{"compound": "bare (100) face of TiC", "system": "reaction Hf(NMe2)4 → C8H23HfN4* + H* (by C-H scission; Hf(NMe2)4 = tetrakis(dimethylamido)hafnium), 10 Pa gas pressure, 1.21 nm² cell", "method": "transition-state theory on rev-vdW-DF2//r²SCAN+rVV10", "remark": "this method missed its lab check on sticking probabilities", "log10 of the forward rate constant from the adsorbed state (s⁻¹) at 250 °C": 5.4}
{"compound": "bare Ru(0001) surface", "system": "reaction [C2H5O]* + HfCl4 → Cl* + [C2H5O]HfCl3 at a full inhibitor layer of ethanol (bound by EtOH → C2H5O* + ½ H2; 5.7 per nm²), 10 Pa gas pressure, 1.57 nm² cell", "method": "transition-state theory on rev-vdW-DF2//r²SCAN+rVV10", "remark": "not checked against measurements; a lower path may exist; from a constrained structure, not a true saddle; the top may be a constrained point on the way into the layer; with estimated vibrations", "log10 of the forward rate constant from the adsorbed state (s⁻¹) at 250 °C": 9.0}
{"compound": "amorphous Si3N4 with surface densities of 4.3 NH2 and 4.3 NH per nm²", "system": "reaction N-H* + Ru(EtCp)2 → N-Ru(EtCp)* + EtCpH (Ru(EtCp)2 = bis(ethylcyclopentadienyl)ruthenium) at a full inhibitor layer of (3-aminopropyl)triethoxysilane (bound by APTES → SiC9H22NO3* + H*; 1.7 per nm²), less one molecule per cell,, simulation cell cross-section 1.16 nm²", "method": "HSE06-D3(BJ)//r²SCAN+rVV10", "remark": "not checked against measurements; an unconfirmed saddle; its edge-sharing tetrahedra may be unusually reactive; one patch of a glass that a learned potential made; the slab has a lower form", "apparent activation energy relative to the separated reactants [eV]": 1.52, "activation barrier from the adsorbed state [eV]": 2.77, "inhibitor-induced shift in transition-state energy (inhibited minus uninhibited surface, each at its best site) [eV]": -0.16}
{"compound": "amorphous RuO2 film on Ru(0001) bearing 3.8 OH/nm² (model of the native oxide on Ru)", "system": "tricarbonyl(1,3-cyclohexadiene)ruthenium adsorbed, 10 Pa gas pressure, 1.57 nm² cell", "method": "transition-state theory on rev-vdW-DF2//r²SCAN+rVV10", "remark": "not checked against measurements; a lower, reacted state exists; its electronic state is in doubt; one patch of a glass that a learned potential made", "log10 θ_mol,eq (fractional, non-reactive) at 250 °C": -7.1}